Simulation summary

Within DFT (LDA), Cs2MgPbTe4 (I-42m) (remark: doubtful: it includes the strain energy of another functional's geometry) is found to have an E_form of -0.67 eV atom⁻¹. SnHg2TeSSe (P21) was studied in WC (remark: doubtful: it includes the strain energy of another functional's geometry), where its E_form equals -0.22 eV atom⁻¹. Ag2HgPbSe2Te2 (Fmm2) was studied in DFT-PBEsol, where its E_form equals -0.07 eV atom⁻¹. InBiSe (P21/m) was studied in DFT (LDA) (remark: doubtful: it includes the strain energy of another functional's geometry), where its E_form equals -0.23 eV atom⁻¹.